Task: estimate the r2SCAN meta-GGA result for La2ScGe2 (space group Immm).
Answer: average Bader charge of La 1.22 e, average Bader charge of Sc 1.01 e and average Bader charge of Ge -1.73 e

Q: What does r²SCAN + spin-orbit coupling give for TaS2BrCl (space group P-1)?
A: The VB spin splitting is 0.00 meV, the valence-band linear Rashba/Dresselhaus spin-splitting coefficient is 0.00 eV Å, the CB spin splitting is 0.00 meV and the conduction band spin splitting parameter αc is 0.00 eV Å.

Q: What does r2SCAN meta-GGA give for Li2GeF6 (space group P321, no. 150)?
A: The elastic modulus c11 is 100 GPa, the elastic modulus c12 is 35.6 GPa, the elastic modulus c13 is 27.4 GPa, the elastic modulus c33 is 75.3 GPa, the elastic modulus c44 is 24.6 GPa and the elastic modulus c14 is 1.2 GPa.

Task: estimate the r2SCAN meta-GGA result for Ti3Fe5P4 (space group Pm, no. 6).
Answer: electronic DOS at the Fermi energy 0.42 per eV per atom

Task: estimate the r2SCAN meta-GGA result for Cu5GaAl2 (space group I4/mmm, no. 139).
Answer: unscreened plasma frequency 7.25 eV, rms electron group velocity at EF 10.9 ×10⁵ m/s, product of resistivity and mean free path 10.7 ×10⁻¹⁶ Ω m², min. plasma freq. 6.76 eV, largest principal plasma frequency 7.49 eV and resistivity–mean free path product along the best axis 10.3 ×10⁻¹⁶ Ω m²

Q: What does r2SCAN meta-GGA give for CsTi2OSe2 (space group P4/mmm, no. 123)?
A: The formation energy from the elements is -1.96 eV atom⁻¹.

Task: estimate the r2SCAN meta-GGA result for RbLi2F3 (space group I4/mmm, no. 139).
Answer: occupation n_4p per Rb atom 5.9, DOS-weighted average of E − E_VBM over occupied Rb 4p states -7.11 eV, occupation n_2p per F atom 5.8 and DOS-weighted average of E − E_VBM over occupied F 2p states -1.01 eV

Q: What does r2SCAN meta-GGA give for PdAu4Zn3 (space group I4/mmm, no. 139)?
A: The electronic density of states N(EF) with SO coupling is 0.26 per eV per atom.